Task: estimate the r2SCAN+D3(BJ)-ATM result for the (0 0 1) face of KCuS in Pnma, orthorhombic (12.4 Å slab).
Answer: electron affinity 2.38 eV

Q: What does WC give for the (001) surface of InGaAl2O6 in C2/c (5.2 Å film)?
A: The electron affinity is 5.30 eV.

Task: estimate the HSE result for the (0 1 0) face of In₃GaNAs₃ in Cm, monoclinic (10.1 Å slab).
Answer: electron affinity 4.38 eV

Task: estimate the GGA-PBEsol result for the (010) surface of In5NP2As2 in Cm (6.1 Å film).
Answer: electron affinity 4.40 eV

Task: estimate the v2-sregTM result for an atomically thin sheet of Hf₂Zr₃Se₇Te₃ in Cm, monoclinic (2L).
Answer: electron affinity 5.06 eV

Task: estimate the EV93 result for the (0 1 0) face of MgZn₃O₄ in P2₁/m, monoclinic (6.0 Å slab).
Answer: electron affinity 3.74 eV

Task: estimate the MS-B86bl result for the (001) surface of PtBiS in P213 (6.3 Å film).
Answer: electron affinity 4.14 eV

Q: What does GGA-PBEsol give for the (0 1 0) face of MgLu₂TiO₆ in P2₁/c, monoclinic (8.3 Å slab)?
A: The electron affinity is 2.90 eV.